r2SCAN with HSE06 band edges gives Pd on C's site in C (Fd-3m) (remark: less sure for a partly filled d or f shell; an unsure finite-size correction; the host's gap may be too narrow) a transition level above valence band (+2/+1) of 1.19 eV and a transition level below conduction band (+2/+1) of 4.11 eV.

CCSD(T)//ωB97X-D3(BJ) predicts that the reaction NiBr(NH₂)(g) + e⁻ → Ni(NH₂)⁺(g) + Br⁻(g) + e⁻ (remark: not checked against measurements) has a thermochemical threshold energy at 0 K of 7.99 eV.

one-shot HSE06 on r2SCAN+rVV10 orbitals and geometries gives a free-standing (112) film of 8 cation layers cut from tetragonal (P42/nmc) ZrO2 (indexed on a 3.6 × 3.6 × 5.2 Å cell, with 2 H2O taken up on each face per 37 Å² cell) (remark: not checked against measurements; it may have no barrier to the lower form; only metastable) an energy relative to the bulk monoclinic (P21/c) phase and free H2O at 0 K of 123.9 meV per cation.

r2SCAN+rVV10//rev-vdW-DF2 gives CH₂C_ads → CHC_ads + H_ads on aluminum-terminated Al₃Ti(110) (remark: the same calculation in rev-vdW-DF2 missed its lab check) an activation barrier from the adsorbed reactant of 1.26 eV.

ωB97M-V/SMD//B3LYP-D4 with no outer waters predicts that [Bi(HO₂)₂(H₂O₂)(OH)](aq) (distorted seesaw, singlet, ligand bound by 2 O and 1 OH, protonated at O ×3 and coordinated O; ligand, in any protonation state: peroxide) has an intrinsic atomic orbital charge on Bi of 1.75 e, an intrinsic atomic orbital charge on the H2O2 ligand of -0.03 e, a mean intrinsic atomic orbital charge per HO2 ligand of -0.62 e, an intrinsic atomic orbital charge on the hydroxide ligand of -0.49 e and an intrinsic atomic orbital charge on the most positive H of 0.433 e.

DFT-PBEsol gives Ge migration by the vacancy mechanism in Rh (Fm-3m) (path: the lowest for long-range travel, on Rh's site, paired with a vacancy of Rh) (remark: this method missed its lab check) a migration barrier at a hydrostatic volume change of -1.5% of 1.697 eV, a migration barrier at a hydrostatic volume change of +1.5% of 1.568 eV, a migration barrier at -2% biaxial strain in the (111) plane in the most favourable orientation of 1.649 eV, a migration barrier at +2% biaxial strain in the (111) plane in the most favourable orientation of 1.444 eV, a migration barrier at -1% strain under uniaxial stress along [100] in the most favourable orientation of 1.607 eV and a migration barrier at +1% strain under uniaxial stress along [100] in the most favourable orientation of 1.531 eV.

ωB97M-V//PBE0-D3(BJ) predicts that the gas-phase reaction Al(CH3)2Cl → Al(CH3)2 + Cl (remark: not checked against measurements) has a reaction enthalpy at 298 K of 522.1 kJ/mol.

r2SCAN+rVV10//rev-vdW-DF2 gives Hacac on Ru(10-11) (Hacac: acetylacetone (enol)) (remark: the same calculation in rev-vdW-DF2 missed its lab check on binding energies) a harmonic free energy of adsorption at 10 Pa (200 °C) of -1.05 eV, a harmonic free energy of adsorption at 10 Pa (300 °C) of -0.73 eV and a harmonic free energy of adsorption at 10 Pa (400 °C) of -0.42 eV.

r2SCAN ΔSCF on r2SCAN+rVV10 geometries predicts that a C atom (bonded to H and 2 C, and to O of the surface) of intact adsorbed aniline on Ir(111)-(2×2) with 0.25 ML of O in fcc sites (coverage 0.98 per nm²) (remark: its lab check passed, but had no case like this; a bond of the surface opens) has a core-level C 1s binding energy (from the Fermi level, calibrated to one measured line) of 285.64 eV.

optB88-vdW//rev-vdW-DF2 predicts that the (110) facet of Co1 Si1 (#198) (outer planes as cut: Co/Co/CoSi/Si at depths of 0.0/0.2/0.9/1.5 Å) (remark: not checked against measurements) has a work function of 4.7 eV. Experiment gives Co1 Si1 (P213) a work function of 4.87 eV (polycrystal).

ωB97M-V//r2SCAN+rVV10 gives the reaction [CHO2]* + Ru(EtCp)2 → EtCp* + [CHO2]Ru(EtCp) (Ru(EtCp)2 = bis(ethylcyclopentadienyl)ruthenium) at a full inhibitor layer of HCOOH (bound by HCOOH + OH* → CHO2* + H2O; 4.1 per nm²), less one molecule per cell, on amorphous SiO₂ with 4.1×10¹⁴ OH/cm² (1.45 nm² cell) (remark: not checked against measurements; one patch of a glass that a learned potential made; the separated products may be too high; the slab has a lower form) a reaction energy (from the separated reactants to the separated products) of 2.61 eV.

DFT-r2SCAN predicts that interstitial hydrogen near the interface between amorphous Al₂O₃ and the underlying amorphous InGaZnO₄ (4.7 Å into the amorphous InGaZnO4 from interface 1, bonded to 1 O at charge +1, bonded to 1 In + 1 Zn at charge -1) (remark: one site in one model; one charge is only metastable; includes a wider rearrangement of the stack; not converged with the cell's size; its depth differs with its charge; the same calculation in HSE06 missed its lab check) has a transition level above valence band of amorphous InGaZnO4 (+1/-1) of 2.53 eV.